Formula; Space group; Theory; Result
PbWO5; Pm; MACE-MPA-0 (machine-learned potential); "shear modulus (Hill average) 47.68 GPa; Young's modulus (Hill average) 120.2 GPa; Poisson's ratio (Hill average) 0.261; longitudinal speed of sound in a polycrystal 4.368 km/s; transverse speed of sound in a polycrystal 2.485 km/s; elastic Debye temperature 337.5 K"
Co2PtNi2; R3m; SevenNet-l3i5 (machine-learned potential); "shear modulus (Hill average) 75.51 GPa; Young's modulus (Hill average) 195.7 GPa; elastic constant C11 321.3 GPa; elastic constant C12 147.3 GPa; elastic constant C13 76.43 GPa; elastic constant C33 233.3 GPa"
InBNAs; R3m; PET-MAD-S 1.6 (machine-learned potential); "shear modulus (Hill average) 57.65 GPa; Young's modulus (Hill average) 148.8 GPa; elastic constant C11 221.5 GPa; elastic constant C12 62.39 GPa; elastic constant C13 53.99 GPa; elastic constant C33 285.3 GPa"
cubic WO3; -; DFT (PBE); "shear modulus (Hill average) 131.1 GPa; Young's modulus (Hill average) 331.5 GPa; elastic constant C11 622.7 GPa; elastic constant C12 40.86 GPa; elastic constant C44 71.78 GPa"
CaSeO4; P6222; MACE-MPA-0 (machine-learned potential); "shear modulus (Hill average) 28.37 GPa; Young's modulus (Hill average) 73.20 GPa; elastic constant C11 92.17 GPa; elastic constant C12 37.68 GPa; elastic constant C13 36.75 GPa; elastic constant C33 119.1 GPa"
VNb2CN2; P3m1; PET-MAD-S 1.6 (machine-learned potential); "shear modulus (Hill average) 193.7 GPa; Young's modulus (Hill average) 467.5 GPa; elastic constant C11 512.2 GPa; elastic constant C12 133.8 GPa; elastic constant C13 99.06 GPa; elastic constant C33 720.0 GPa"
SnGe2C; P-6m2; PW91; "shear modulus (Hill average) 50.36 GPa; Young's modulus (Hill average) 123.2 GPa; elastic constant C11 144.4 GPa; elastic constant C12 45.86 GPa; elastic constant C13 27.24 GPa; elastic constant C33 176.9 GPa"
GaAlP2; R3m; PET-OMat-S (machine-learned potential); "shear modulus (Hill average) 48.74 GPa; Young's modulus (Hill average) 121.1 GPa; elastic constant C11 151.7 GPa; elastic constant C12 46.55 GPa; elastic constant C13 36.87 GPa; elastic constant C33 161.5 GPa"